DFT results

Q: What does DFT-LDA give for B1 yttrium monoarsenide (remark: doubtful)?
A: The mean density of states in a window of roughly ±0.4 eV centred on E_F is 0.110 states/eV per atom.

Task: estimate the DFT-LDA result for Sc3Rh2Au in P-3m1, No. 164.
Answer: mean density of states in a window of roughly ±0.4 eV centred on E_F 0.640 states/eV per atom

Q: What does DFT (PBE) give for SrPb3 in Pm-3m, No. 221 (remark: doubtful)?
A: The mean density of states in a window of roughly ±0.4 eV centred on E_F is 0.488 states/eV per atom.

Q: What does DFT (PBEsol) give for β-LiAl in Fd-3m?
A: The mean density of states in a window of roughly ±0.4 eV centred on E_F is 0.183 states/eV per atom, the orientationally averaged unscreened plasma frequency is 3.056 eV and the direction-averaged ρλ is 30.49 10⁻¹⁶ Ω m².

Q: What does DFT-LDA give for VW in Pm-3m?
A: The mean density of states in a window of roughly ±0.4 eV centred on E_F is 0.828 states/eV per atom and the ΔE_mix vs. Im-3m V and Im-3m W is -82.41 meV per atom.

Task: estimate the DFT (PBEsol) result for fcc gold.
Answer: mean density of states in a window of roughly ±0.4 eV centred on E_F 0.304 states/eV per atom, Voigt–Reuss–Hill shear modulus 24.26 GPa, Hill-averaged Young's modulus 69.58 GPa, stiffness matrix element C11 193.7 GPa, stiffness matrix element C12 166.0 GPa and stiffness matrix element C44 35.31 GPa
When it is measured, the shear modulus is 27.6 GPa (polycrystal, wire, torsional vibration), the Young's modulus is 81 GPa (fcc, 293 K), the C11 is 187 GPa (single crystal, 298 K), the C12 is 163.1 GPa (fcc, 298 K) and the C44 is 42 GPa (fcc, 298 K).

Task: estimate the DFT (PBEsol) result for WAl5 in P6322.
Answer: mean density of states in a window of roughly ±0.4 eV centred on E_F 0.186 states/eV per atom, Voigt–Reuss–Hill shear modulus 103.4 GPa, Hill-averaged Young's modulus 246.5 GPa, stiffness matrix element C11 255.3 GPa, stiffness matrix element C12 70.51 GPa and stiffness matrix element C13 63.31 GPa

Task: estimate the DFT-LDA result for Sr3La in Pm-3m, No. 221.
Answer: mean density of states in a window of roughly ±0.4 eV centred on E_F 1.798 states/eV per atom

Task: estimate the DFT (PBEsol) result for ZrScNi4Si4 in Cmmm, No. 65.
Answer: mean density of states in a window of roughly ±0.4 eV centred on E_F 0.620 states/eV per atom, Voigt–Reuss–Hill shear modulus 78.92 GPa, Hill-averaged Young's modulus 205.3 GPa, highest Γ-point phonon frequency of the simulation cell 494.2 cm^-1, energy relative to the composition-weighted average of ScNi2Si2 and ZrNi2Si2 in their I4/mmm forms -1.006 meV per atom and Poisson's ratio (Hill) 0.301

Task: estimate the rev-vdW-DF2 result for B2 Mo0.5W0.5.
Answer: mean density of states in a window of roughly ±0.4 eV centred on E_F 0.541 states/eV per atom and ΔE_mix vs. Im-3m Mo and Im-3m W 0.244 meV per atom

Q: What does DFT (PBE) give for Li in Fm-3m?
A: The mean density of states in a window of roughly ±0.4 eV centred on E_F is 0.475 states/eV per atom.

Task: estimate the DFT-LDA result for Ta in Im-3m.
Answer: mean density of states in a window of roughly ±0.4 eV centred on E_F 1.233 states/eV per atom